Q: What does HSE06-D3(BJ)//r²SCAN+rVV10 give for the reaction C3H9Si* + H2 → C3H10Si + H* at a full inhibitor layer of (dimethylamino)trimethylsilane (bound by SiMe3(NMe2) + H* → SiC3H9* + C2H7N; 3.9 per nm²) on amorphous Ta2O5 with 4.7 OH/nm² (1.27 nm² cell) (remark: r2SCAN+rVV10 missed its lab check on layers' densities and losses; one patch of a glass that a learned potential made; the slab has a lower form)?
A: The activation energy Ea referenced to the adsorbed state is 2.32 eV, the transition-state energy referenced to the reactants at infinite separation is 2.25 eV, the E(adsorbed products) − E(separated reactants) is 0.85 eV, the energy of the separated products relative to the separated reactants is 1.49 eV, the overall energy change from isolated reactants to isolated products (with annealing of the surface) is 1.31 eV and the desorption energy of the gaseous by-product is 0.64 eV.

Task: estimate the HSE06-D3(BJ)//r²SCAN+rVV10 result for the reaction MoF6 → MoF5* + F* (with one of the surface's O pulled off it and onto the Mo in the product's settled form) on amorphous HfO2 with 6.7 OH/nm² (1.19 nm² cell) (remark: r2SCAN+rVV10 missed its lab check on barriers; a higher saddle may lie on the way; includes a rearrangement of the surface; one patch of a glass that a learned potential made; other bonds change too).
Answer: activation energy Ea referenced to the adsorbed state 0.40 eV

Task: estimate the RPBE//r²SCAN+rVV10 result for the etch step (*Si)Ge(OH)3 + HF(g) + H2O(g) → *SiH + GeF(OH)3(g) + H2O(g) (HF breaking the last Ge-Si back bond, with H2O as the proton's relay) on Si(111) with one H on each top Si atom (1.15 nm² cell) (remark: r2SCAN+rVV10 missed its lab check on barriers).
Answer: activation energy Ea, referenced to the adsorbed state 2.68 eV, energy of the TS referenced to the separated reactants 2.04 eV and barrier for the reverse step, starting from the adsorbed products 2.45 eV

Q: What does r²SCAN+rVV10 give for the reaction H2O(g) → OH* + H* (dissociative adsorption) at neighbouring atoms of two dimers in one row (bare Ge and bare Ge) on clean Si(001)-2×1 (2.36 nm² cell) (remark: this method missed its lab check on barriers; a state with two lone dangling bonds may have a lower, spin-polarized form; the adsorbed state is at another site)?
A: The Ea (relative to the adsorbed state) is 1.06 eV.

Q: What does RPBE//r²SCAN+rVV10 give for the etch step (*Ge)2GeCl2 → the surface without it + GeCl2(g) (GeCl2 leaving; once the site has reacted with 1 HCl) on Ge(111) with one Cl on each top Ge atom (1.25 nm² cell) (remark: r2SCAN+rVV10 missed its lab check on barriers; includes the strain of a crowded layer)?
A: The kinetic barrier is 0.12 eV, the barrier for the reverse step, starting from the adsorbed products is 0.51 eV and the overall energy barrier, desorption included (largest energy rise from any state to any later state) is 0.12 eV.

Task: estimate the HSE06-D3(BJ)//r²SCAN+rVV10 result for the reaction PH2* → PH* + H* (decomposition of an adsorbed fragment; the group's H moves to a surface As atom that is three or more bonds from its site, and its P atom bonds to a surface Ga atom that is two bonds from its site) at two bonded surface atoms (Ga-PH2 and As-H) on otherwise clean GaAs(110) (1.35 nm² cell) (remark: r2SCAN+rVV10 missed its lab check on barriers).
Answer: ΔE‡ 1.81 eV and reverse activation energy 0.44 eV

Task: estimate the RPBE//r²SCAN+rVV10 result for the reaction B2H6(g) → BH3* + BH3(g) (dissociative adsorption; one BH3 stays on the Si atom) at the two atoms of one dimer (bare Si and bare Sb) on 2×1-reconstructed Si(001), otherwise H-terminated (2.36 nm² cell) (remark: r2SCAN+rVV10 missed its lab check on barriers; no saddle was found; other bonds change too; the surface rearranged as it relaxed).
Answer: activation energy from the start of the reaction path 1.22 eV and overall activation energy, largest rise from any state to a later one, with desorption included 1.29 eV

Q: What does r²SCAN+rVV10 give for the reaction SiMe2(nBu)(NMe2) → SiC8H21N(H)* (in which the surface's O-H bond parts, with what it took from the surface in brackets; SiMe2(nBu)(NMe2) = butyl(dimethylamino)dimethylsilane) on amorphous SiO2 with 4.1 OH/nm² (1.45 nm² cell) (remark: this method missed its lab check on barriers; one patch of a glass that a learned potential made; the saddle may be that of another motion; the slab has a lower form)?
A: The activation energy Ea referenced to the adsorbed state is 0.38 eV and the transition-state energy referenced to the reactants at infinite separation is -0.83 eV.

Task: estimate the RPBE//r²SCAN+rVV10 result for the reaction O-H* + SiMe3(NMe2) → O-SiMe3* + HNMe2 (first ligand exchange) on (0001) surface of β-Si3N4 covered by 6.0 OH and 6.0 NH per nm² (1.50 nm² cell) (remark: r2SCAN+rVV10 missed its lab check on barriers).
Answer: Ea (relative to the adsorbed state) 1.29 eV, apparent barrier referenced to separated reactants 1.25 eV, ΔE‡_rev (adsorbed products) 2.01 eV and overall activation energy, largest rise from any state to a later one, with desorption included 1.29 eV

Q: What does RPBE//r²SCAN+rVV10 give for the reaction O-SiMe3* + Al2Me6 → O-Al2Me5* + SiMe4 (inhibitor's displacement; following O-H* + SiMe3(NMe2) → O-SiMe3* + HNMe2; the grafted Si is bonded to one O of the surface) on α-Al2O3(0001), hydroxylated, 15.3 bridging OH groups/nm² (1.37 nm² cell) (remark: not checked against measurements; a higher saddle may lie on the way; a lower path may exist; crowded by its periodic images; other bonds change too)?
A: The Ea (relative to the adsorbed state) is 3.18 eV, the apparent barrier referenced to separated reactants is 3.59 eV, the ΔE‡_rev (adsorbed products) is 4.03 eV and the overall activation energy, largest rise from any state to a later one, with desorption included is 3.59 eV.

Q: What does rev-vdW-DF2//r²SCAN+rVV10 give for the reaction EtOH → OEt* + H* (by O-H scission; EtOH = ethanol) on Cu(111) (clean surface) (0.88 nm² cell) (remark: r2SCAN+rVV10 missed its lab check on barriers)?
A: The activation energy Ea referenced to the adsorbed state is 1.17 eV and the transition-state energy referenced to the reactants at infinite separation is 0.71 eV.

Task: estimate the rev-vdW-DF2//r²SCAN+rVV10 result for the reaction Pt(MeCp)Me3 → C9H15Pt* + H* (dissociative adsorption) on clean (111) surface of Ir (1.02 nm² cell) (remark: r2SCAN+rVV10 missed its lab check on barriers).
Answer: Ea (relative to the adsorbed state) 0.65 eV, apparent barrier referenced to separated reactants -0.39 eV, reverse activation energy 0.95 eV and ΔE‡_overall, largest rise from any state to a subsequent one 0.65 eV

Task: estimate the RPBE//r²SCAN+rVV10 result for the reaction AsH2C(CH3)3(g) → AsHC(CH3)3* + H* (dissociative adsorption; AsHC(CH3)3 goes to the In atom and H to the P atom) at two top atoms that surface each other across a trough (bare In and bare P) on clean (110)-oriented InP surface (1.47 nm² cell) (remark: r2SCAN+rVV10 missed its lab check on barriers).
Answer: forward barrier from the adsorbed state 0.42 eV, E(TS) − E(separated reactants) 0.30 eV and reverse activation energy 0.31 eV

Q: What does r²SCAN+rVV10 give for the reaction SiMe3(NMe2) → C5H14NSi* + H* (by C-H scission, on the surface's metal atoms; SiMe3(NMe2) = (dimethylamino)trimethylsilane) on tungsten (110) surface with an ordered (2×1) oxygen adlayer in three-fold hollows at half-monolayer coverage (1.13 nm² cell) (remark: this method missed its lab check on barriers; a lower path may exist)?
A: The activation energy Ea referenced to the adsorbed state is 0.39 eV and the transition-state energy referenced to the reactants at infinite separation is -0.47 eV.

Q: What does optB88-vdW//r²SCAN+rVV10 give for the reaction [C5H7O2]* + MoCl5 → Cl* + [C5H7O2]MoCl4* at a full inhibitor layer of acetylacetone (enol) (bound by Hacac → C5H7O2* + ½ H2; 3.3 per nm²) on Mo(110) (clean surface) (1.54 nm² cell) (remark: not checked against measurements; from a constrained structure, not a true saddle; the adsorbed precursor is ionized, so this holds only at about one per cell)?
A: The activation energy Ea referenced to the adsorbed state is 1.23 eV.

Q: What does rev-vdW-DF2//r²SCAN+rVV10 give for the reaction MoCl5 → MoCl4* + Cl* at a full inhibitor layer of butylphosphonic acid (bound by BuPO3H2 → PC4H10O3* + ½ H2; 5.6 per nm²), less one molecule per cell, on clean TiN(100) (1.78 nm² cell) (remark: not checked against measurements; an unconfirmed saddle; the adsorbed precursor is ionized, so this holds only at about one per cell)?
A: The activation energy Ea referenced to the adsorbed state is 0.88 eV.